Calculations on Sr2ZnAs2 in Ibam (T/K = 300) with r2SCAN+rVV10 yield a lattice thermal conductivity along the a axis within a single 100 nm grain of 1.6 W m⁻¹ K⁻¹, a lattice thermal conductivity κL of an individual 100 nm crystallite along the b axis of 1.4 W m⁻¹ K⁻¹ and a lattice thermal conductivity along the c axis within a single 100 nm grain of 1.9 W m⁻¹ K⁻¹.

Calculations on LiMgN in Pnma (T/K = 300) with r2SCAN meta-GGA yield a lattice thermal conductivity along the a axis within a single 100 nm grain of 6.8 W m⁻¹ K⁻¹, a lattice thermal conductivity κL of an individual 100 nm crystallite along the b axis of 7.5 W m⁻¹ K⁻¹ and a lattice thermal conductivity along the c axis within a single 100 nm grain of 8.0 W m⁻¹ K⁻¹.

Calculations on beta-Hf2O(PO4)2 (T/K = 300) with r2SCAN meta-GGA yield a lattice thermal conductivity along the a axis within a single 100 nm grain of 4.7 W m⁻¹ K⁻¹, a lattice thermal conductivity κL of an individual 100 nm crystallite along the b axis of 3.4 W m⁻¹ K⁻¹ and a lattice thermal conductivity along the c axis within a single 100 nm grain of 3.4 W m⁻¹ K⁻¹.

Calculations on LaVO4 in I4_1/a (T/K = 600) with r2SCAN meta-GGA yield a lattice thermal conductivity along the a axis within a single 100 nm grain of 2.5 W m⁻¹ K⁻¹, a lattice thermal conductivity κL of an individual 100 nm crystallite along the b axis of 2.5 W m⁻¹ K⁻¹ and a lattice thermal conductivity along the c axis within a single 100 nm grain of 2.0 W m⁻¹ K⁻¹.

Calculations on SrCoOSe in P6_3mc (T/K = 600) with r2SCAN meta-GGA yield a lattice thermal conductivity along the a axis within a single 100 nm grain of 3.4 W m⁻¹ K⁻¹, a lattice thermal conductivity κL of an individual 100 nm crystallite along the b axis of 3.4 W m⁻¹ K⁻¹ and a lattice thermal conductivity along the c axis within a single 100 nm grain of 1.7 W m⁻¹ K⁻¹.

Calculations on kesterite Ag2ZnSnS4 (T/K = 300) with r2SCAN meta-GGA yield a lattice thermal conductivity along the a axis within a single 100 nm grain of 0.69 W m⁻¹ K⁻¹, a lattice thermal conductivity κL of an individual 100 nm crystallite along the b axis of 0.69 W m⁻¹ K⁻¹ and a lattice thermal conductivity along the c axis within a single 100 nm grain of 0.62 W m⁻¹ K⁻¹.

Calculations on BaHo2CuO5 in Pnma (T/K = 300) with r2SCAN meta-GGA yield a lattice thermal conductivity along the a axis within a single 100 nm grain of 2.9 W m⁻¹ K⁻¹, a lattice thermal conductivity κL of an individual 100 nm crystallite along the b axis of 3.4 W m⁻¹ K⁻¹ and a lattice thermal conductivity along the c axis within a single 100 nm grain of 2.5 W m⁻¹ K⁻¹.

Calculations on GaO in Imm2 (T/K = 600) with r2SCAN meta-GGA yield a lattice thermal conductivity along the a axis within a single 100 nm grain of 12 W m⁻¹ K⁻¹, a lattice thermal conductivity κL of an individual 100 nm crystallite along the b axis of 6.5 W m⁻¹ K⁻¹ and a lattice thermal conductivity along the c axis within a single 100 nm grain of 9.3 W m⁻¹ K⁻¹.

Calculations on MoN2 in P-6m2 (T/K = 300) with r2SCAN meta-GGA yield a lattice thermal conductivity along the a axis within a single 100 nm grain of 49 W m⁻¹ K⁻¹, a lattice thermal conductivity κL of an individual 100 nm crystallite along the b axis of 49 W m⁻¹ K⁻¹ and a lattice thermal conductivity along the c axis within a single 100 nm grain of 43 W m⁻¹ K⁻¹.

Calculations on Cu2FeAlO4 in P-3m1 (T/K = 600) with r2SCAN+U yield a lattice thermal conductivity along the a axis within a single 100 nm grain of 7.3 W m⁻¹ K⁻¹, a lattice thermal conductivity κL of an individual 100 nm crystallite along the b axis of 7.3 W m⁻¹ K⁻¹ and a lattice thermal conductivity along the c axis within a single 100 nm grain of 9.5 W m⁻¹ K⁻¹.

With r2SCAN+U, we obtain for MgMn2O4 in Imma (T/K = 600) a lattice thermal conductivity along the a axis within a single 100 nm grain of 7.1 W m⁻¹ K⁻¹, a lattice thermal conductivity κL of an individual 100 nm crystallite along the b axis of 5.5 W m⁻¹ K⁻¹ and a lattice thermal conductivity along the c axis within a single 100 nm grain of 5.5 W m⁻¹ K⁻¹.

Calculations on Cu2ZrTeSeS in C2/m (T/K = 300) with r2SCAN meta-GGA yield a lattice thermal conductivity along the a axis within a single 100 nm grain of 1.1 W m⁻¹ K⁻¹, a lattice thermal conductivity κL of an individual 100 nm crystallite along the b axis of 2.5 W m⁻¹ K⁻¹ and a lattice thermal conductivity along the c axis within a single 100 nm grain of 0.66 W m⁻¹ K⁻¹.

Calculations on Na2Ho2B2TeO10 in P2_1/c (T/K = 300) with r2SCAN meta-GGA yield a lattice thermal conductivity along the a axis within a single 100 nm grain of 2.0 W m⁻¹ K⁻¹, a lattice thermal conductivity κL of an individual 100 nm crystallite along the b axis of 2.3 W m⁻¹ K⁻¹ and a lattice thermal conductivity along the c axis within a single 100 nm grain of 3.1 W m⁻¹ K⁻¹.

With r2SCAN+rVV10, we obtain for HfCl4 in P2/c (T/K = 300) a lattice thermal conductivity along the a axis within a single 100 nm grain of 0.46 W m⁻¹ K⁻¹, a lattice thermal conductivity κL of an individual 100 nm crystallite along the b axis of 0.46 W m⁻¹ K⁻¹ and a lattice thermal conductivity along the c axis within a single 100 nm grain of 0.97 W m⁻¹ K⁻¹.

Calculations on Al2O3 in C2/m (T/K = 600) with r2SCAN meta-GGA yield a lattice thermal conductivity along the a axis within a single 100 nm grain of 4.2 W m⁻¹ K⁻¹, a lattice thermal conductivity κL of an individual 100 nm crystallite along the b axis of 6.5 W m⁻¹ K⁻¹ and a lattice thermal conductivity along the c axis within a single 100 nm grain of 5.7 W m⁻¹ K⁻¹.

Calculations on double perovskite NaGdMgWO6 (T/K = 600) with r2SCAN meta-GGA yield a lattice thermal conductivity along the a axis within a single 100 nm grain of 1.9 W m⁻¹ K⁻¹, a lattice thermal conductivity κL of an individual 100 nm crystallite along the b axis of 2.0 W m⁻¹ K⁻¹ and a lattice thermal conductivity along the c axis within a single 100 nm grain of 1.7 W m⁻¹ K⁻¹.

With r2SCAN+U, we obtain for Y2CrSbO7 in Imma (at 600 K) a lattice thermal conductivity along the a axis within a single 100 nm grain of 1.9 W m⁻¹ K⁻¹, a lattice thermal conductivity κL of an individual 100 nm crystallite along the b axis of 2.1 W m⁻¹ K⁻¹ and a lattice thermal conductivity along the c axis within a single 100 nm grain of 1.8 W m⁻¹ K⁻¹.

Calculations on KNd2CuS4 in Cmcm (T/K = 600) with r2SCAN meta-GGA yield a lattice thermal conductivity along the a axis within a single 100 nm grain of 1.2 W m⁻¹ K⁻¹, a lattice thermal conductivity κL of an individual 100 nm crystallite along the b axis of 0.65 W m⁻¹ K⁻¹ and a lattice thermal conductivity along the c axis within a single 100 nm grain of 0.75 W m⁻¹ K⁻¹.

With r2SCAN+U, we obtain for Li6CoO4 in P42/nmc (at 300 K) a lattice thermal conductivity along the a axis within a single 100 nm grain of 4.3 W m⁻¹ K⁻¹, a lattice thermal conductivity κL of an individual 100 nm crystallite along the b axis of 4.3 W m⁻¹ K⁻¹ and a lattice thermal conductivity along the c axis within a single 100 nm grain of 4.8 W m⁻¹ K⁻¹.

Calculations on BiCoTeO6 in P-31c (T/K = 300) with r2SCAN+U yield a lattice thermal conductivity along the a axis within a single 100 nm grain of 6.5 W m⁻¹ K⁻¹, a lattice thermal conductivity κL of an individual 100 nm crystallite along the b axis of 6.5 W m⁻¹ K⁻¹ and a lattice thermal conductivity along the c axis within a single 100 nm grain of 4.3 W m⁻¹ K⁻¹.

With r2SCAN meta-GGA, we obtain for FeSbS in P21/c (at 600 K) a lattice thermal conductivity along the a axis within a single 100 nm grain of 4.7 W m⁻¹ K⁻¹, a lattice thermal conductivity κL of an individual 100 nm crystallite along the b axis of 4.6 W m⁻¹ K⁻¹ and a lattice thermal conductivity along the c axis within a single 100 nm grain of 4.8 W m⁻¹ K⁻¹.

With r2SCAN meta-GGA, we obtain for InPO4 in I41/amd (at 600 K) a lattice thermal conductivity along the a axis within a single 100 nm grain of 3.1 W m⁻¹ K⁻¹, a lattice thermal conductivity κL of an individual 100 nm crystallite along the b axis of 3.1 W m⁻¹ K⁻¹ and a lattice thermal conductivity along the c axis within a single 100 nm grain of 4.4 W m⁻¹ K⁻¹.

Calculations on Ba3Ga2N4 in Pnna (T/K = 600) with r2SCAN meta-GGA yield a lattice thermal conductivity along the a axis within a single 100 nm grain of 0.93 W m⁻¹ K⁻¹, a lattice thermal conductivity κL of an individual 100 nm crystallite along the b axis of 1.8 W m⁻¹ K⁻¹ and a lattice thermal conductivity along the c axis within a single 100 nm grain of 0.82 W m⁻¹ K⁻¹.

With r2SCAN meta-GGA, we obtain for Cd2OSe in I-42d (T/K = 300) a lattice thermal conductivity along the a axis within a single 100 nm grain of 2.1 W m⁻¹ K⁻¹, a lattice thermal conductivity κL of an individual 100 nm crystallite along the b axis of 2.1 W m⁻¹ K⁻¹ and a lattice thermal conductivity along the c axis within a single 100 nm grain of 1.9 W m⁻¹ K⁻¹.

With r2SCAN+U, we obtain for NiCrO4 in Cmcm (T/K = 600) a lattice thermal conductivity along the a axis within a single 100 nm grain of 5.4 W m⁻¹ K⁻¹, a lattice thermal conductivity κL of an individual 100 nm crystallite along the b axis of 3.9 W m⁻¹ K⁻¹ and a lattice thermal conductivity along the c axis within a single 100 nm grain of 4.2 W m⁻¹ K⁻¹.

Calculations on 3R-MoSeS (T/K = 600) with r2SCAN+rVV10 yield a lattice thermal conductivity along the a axis within a single 100 nm grain of 19 W m⁻¹ K⁻¹, a lattice thermal conductivity κL of an individual 100 nm crystallite along the b axis of 19 W m⁻¹ K⁻¹ and a lattice thermal conductivity along the c axis within a single 100 nm grain of 0.69 W m⁻¹ K⁻¹.

Calculations on ordered Mg0.5Zn0.5O in I-42d (T/K = 600) with r2SCAN meta-GGA yield a lattice thermal conductivity along the a axis within a single 100 nm grain of 7.8 W m⁻¹ K⁻¹, a lattice thermal conductivity κL of an individual 100 nm crystallite along the b axis of 7.8 W m⁻¹ K⁻¹ and a lattice thermal conductivity along the c axis within a single 100 nm grain of 8.3 W m⁻¹ K⁻¹.

Calculations on tetragonal LaOCl in P4/nmm (T/K = 300) with r2SCAN meta-GGA yield a lattice thermal conductivity along the a axis within a single 100 nm grain of 5.4 W m⁻¹ K⁻¹, a lattice thermal conductivity κL of an individual 100 nm crystallite along the b axis of 5.4 W m⁻¹ K⁻¹ and a lattice thermal conductivity along the c axis within a single 100 nm grain of 1.5 W m⁻¹ K⁻¹.

Calculations on Na2PtO2 in Immm (T/K = 600) with r2SCAN meta-GGA yield a lattice thermal conductivity along the a axis within a single 100 nm grain of 15 W m⁻¹ K⁻¹, a lattice thermal conductivity κL of an individual 100 nm crystallite along the b axis of 3.8 W m⁻¹ K⁻¹ and a lattice thermal conductivity along the c axis within a single 100 nm grain of 2.4 W m⁻¹ K⁻¹.

Calculations on Ag2Sc2GeO6 in C2/m (T/K = 600) with r2SCAN meta-GGA yield a lattice thermal conductivity along the a axis within a single 100 nm grain of 3.9 W m⁻¹ K⁻¹, a lattice thermal conductivity κL of an individual 100 nm crystallite along the b axis of 3.5 W m⁻¹ K⁻¹ and a lattice thermal conductivity along the c axis within a single 100 nm grain of 4.3 W m⁻¹ K⁻¹.

Calculations on EuAl3(BO3)4 in C2 (T/K = 300) with r2SCAN meta-GGA yield a lattice thermal conductivity along the a axis within a single 100 nm grain of 4.8 W m⁻¹ K⁻¹, a lattice thermal conductivity κL of an individual 100 nm crystallite along the b axis of 4.5 W m⁻¹ K⁻¹ and a lattice thermal conductivity along the c axis within a single 100 nm grain of 4.5 W m⁻¹ K⁻¹.

With r2SCAN+rVV10, we obtain for La3MnS6 in Cmc2_1 (T/K = 300) a lattice thermal conductivity along the a axis within a single 100 nm grain of 1.2 W m⁻¹ K⁻¹, a lattice thermal conductivity κL of an individual 100 nm crystallite along the b axis of 1.1 W m⁻¹ K⁻¹ and a lattice thermal conductivity along the c axis within a single 100 nm grain of 1.4 W m⁻¹ K⁻¹.